DFT results

[HSE] alpha-aluminum oxide, Au substituting for Al, charge -1, spin 1/2, about C1 symmetry, nucleus: O with 3 Al at 1.81 to 1.93 Å and 1 Au at 2.05 Å, 2.05 Å from the atom with the most spin: smallest-magnitude principal value of the ¹⁷O hyperfine tensor = -24.6 MHz, principal component of A(¹⁷O) with the second-largest magnitude = -24.9 MHz, ¹⁷O A-tensor eigenvalue of largest magnitude = -83.9 MHz, core-polarisation term of the isotropic ¹⁷O HFCC = 15.7 MHz
[RPBE + defect scattering theory] orthorhombic Ni5Al3 intermetallic (space group Cmmm), pair made of a vacancy on the Ni sublattice and O in an interstitial position, vacancy on the 2a Ni site, with the a axis shorter than b (remark: not checked against measurements): direction-averaged residual resistivity per atomic percent in the dilute limit = 29.9 μΩ cm per at.%
[RPBE//r2SCAN+rVV10] bare rutile SnO2(110), reaction Sn(OiPr)4* + 4 H* (on O) → Sn vacancy holding 4 H + Sn(OiPr)4(g) at a top Sn atom (originally bonded to 5 O), 1.29 nm² cell (remark: not checked against measurements; a state may be metastable; sensitive to the slab's thickness): energy required for desorption of the etch product = -0.32 eV
[PBEsol on r2SCAN geometries] Ta2AlC (space group P63/mmc), interstitial Be (remark: not checked against measurements): dissolution energy of Be, referenced to bulk Be = 0.85 eV
[rev-vdW-DF2] bilayer of boron phosphide on MoSSe (Se-Mo-S from the bottom) in AbA Cb stacking, sites lettered from the bottom, anions in capitals, strained to a common lattice (remark: not checked against measurements; sensitive to the choice of valence shells): total energy relative to AbA Ba stacking = -28.72 meV per unit cell, interlayer spacing d (between the facing atomic planes) = 3.244 Å
[LAK on r2SCAN geometries] a-InZnO (In:Zn = 1:5), Zn atom (bonded to 4 O; 1.98 Å from the defect) at an O vacancy (charge 0; the missing O was bonded to 2 In and 2 Zn; nearest metals In at 1.5 Å, Zn at 2.0 Å, In at 2.5 Å, Zn at 2.5 Å and Zn at 3.3 Å) (remark: such values missed their lab check; a learned potential made the glass; includes a lasting rearrangement of the glass): electric quadrupole interaction constant C_Q(⁶⁷Zn) = 16.9 MHz
[RPBE on r2SCAN+rVV10 geometries] T-phase (P4mm) PbZr0.5Ti0.5O3 (001) layer between two grounded Au (001) contacts, 16 cation planes thick, ending in (Zr,Ti)O2 below and PbO above, ordered alloy, fcc Au strained to fit the film, abrupt single-domain model, at the bottom electrode (remark: the same calculation in r2SCAN+rVV10 missed its lab check; sensitive to the k-mesh; includes any change in the interface's bonding): Φn(P away from electrode) − Φn(P toward electrode) = 1.21 eV
[rev-vdW-DF2] subsurface interstitial F under the Ni/Si-terminated NiSi(010) surface, axes b < a < c, the most weakly bound atom of an adsorbed layer of 10.4 F atoms/nm² (6 per cell), with the others left on the surface, most stable site 2.15 to 4.3 Å deep (remark: a whole plane shifted sideways, so it may depend on the slab's size; metastable, as a structure with a displaced host atom lies lower): lowest of the three vibrational frequencies of F (host atoms fixed) = 183 cm⁻¹, F vibrational frequency (second highest of three modes, frozen lattice) = 263 cm⁻¹, ν_max(F) (highest of 3 modes, fixed host) = 532 cm⁻¹
[r²SCAN] interstitial H near the interface of SiO2 on Si0.75Ge0.25(110) strained to Si, 0.4 Å into the amorphous SiO2 from interface 1, bonded to 1 Si at charge +1, bonded to 1 Si at charge -1, Fermi level at the VBM of Si0.75Ge0.25, against H2 molecules (remark: one site in one model; its rebonding leaves an atom further out short of a bond; not checked against measurements): ΔEf, charge state -1 = 1.23 eV
[LAK on r2SCAN geometries] a-InGaO (In:Ga = 1:1), O atom (bonded to 2 In and 1 Ga; to 3 In and 1 Ga without the defect; 2.86 Å from the defect) at interstitial H (charge -1; as a hydroxyl; nearest metals Ga at 2.5 Å, In at 2.5 Å, In at 2.7 Å, In at 2.7 Å and In at 2.8 Å) (remark: such values missed their lab check; a learned potential made the glass; it may ionize in a larger cell; metals trap two of the electrons, and in HSE06 such forms are almost never as stable as charge +1; includes a lasting rearrangement of the glass): nuclear quadrupole coupling constant C_Q of ¹⁷O = -3.23 MHz
[r²SCAN] amorphous In-Ga-Zn oxide (In:Ga:Zn = 1:3:2), O atom (bonded to 2 Ga and 1 Zn; 3.55 Å from the defect) at interstitial H (charge +1; as a hydroxyl; nearest metals Ga at 2.4 Å, Zn at 2.6 Å, Ga at 2.7 Å, Ga at 2.9 Å and Zn at 3.0 Å) (remark: such values missed their lab check; a learned potential made the glass): nuclear quadrupole coupling constant C_Q of ¹⁷O = 5.65 MHz, quadrupolar asymmetry = 0.33
[PBEsol on rescaled r2SCAN geometries] orthorhombic titanium monosilicide (space group Pnma), free-standing 1.06 nm diameter [001] nanowire, 30 atoms per repeat, as Ti15Si15, 300 K, current along the wire (remark: not checked against measurements): ballistic conductance Gb = 3.49 G₀, Sharvin conductance per unit cross section GSh/A = 0.308 ×10¹⁵ S/m², Sharvin conductance per unit area relative to the bulk value = 1.26, bulk-normalized conductivity (CRTA, same τ as bulk) = 0.406, majority-spin fraction of the ballistic conductance = 42 %
[rev-vdW-DF2//r2SCAN+rVV10] amorphous SiO2 with a surface OH concentration of 4.1 × 10¹⁴ cm⁻², etch step (*O)3SiF + ClF3(g) → (*O)2SiF2 + *OClF2 (ClF3 breaking the Si-O back bond), at the Si that starts bonded to F at 1.59, O at 1.60, O at 1.61 and O at 1.63 Å, whose 1.63 Å bond breaks, 1.45 nm² cell (remark: not checked against measurements; one patch of a glass that a learned potential made; one site of one small amorphous model; the reference surface relaxed to a lower form; the surface is metastable, as it has a lower form): relative energy of the product at the best site found (separated reactants as zero) = -2.11 eV
[r2SCAN+rVV10//rev-vdW-DF2] reaction H2* → 2 H* on Co/Si-terminated CoSi(100) precovered with 13.7 Si per nm², 1.17 nm² cell (remark: the same calculation in rev-vdW-DF2 missed its lab check on clean surfaces' barriers; the slab's lower magnetic state isn't used): reaction barrier measured from the adsorbed reactant = 0.59 eV, activation barrier for the back reaction starting from separately adsorbed products = 1.63 eV, ETS relative to the gas-phase reactant = 0.54 eV
[harmonic transition-state theory on r2SCAN+rVV10//rev-vdW-DF2] reaction Rh(cod)(Cp)* → Rh(cod)* + (Cp)* on Rh(211) precovered with 1.1 (Cp) per nm², 1.78 nm² cell, cod: 1,5-cyclooctadiene (remark: the same calculation in rev-vdW-DF2 missed its lab check on clean surfaces' barriers; the slab's lower magnetic state isn't used; may be too fast, as any rise to the separated fragments isn't counted): log10 of the reactive sticking coefficient at 300 °C, neglecting site blocking by the layer = 0.0
[transition-state theory with Eckart tunneling on r2SCAN-D4//ωB97X-D3(BJ)] gas-phase reaction Ru(C2H5)Cp(CO)2 + SiH(OSiH3)3 → RuH(C2H5)(CO)2 + Si(OSiH3)3(cyclo[CHCHCHCHCH]), second reactant: a molecular model of a hydride; surface modeled: silica (remark: not checked against measurements): decadic logarithm of the reaction rate constant in cm³ per molecule per second at 100 °C in the high-pressure limit = -41.6, decadic logarithm of the reaction rate constant in cm³ per molecule per second at 200 °C in the high-pressure limit = -36.4, decadic logarithm of the reaction rate constant in cm³ per molecule per second at 300 °C in the high-pressure limit = -33.0, decadic logarithm of the reaction rate constant in cm³ per molecule per second at 400 °C in the high-pressure limit = -30.5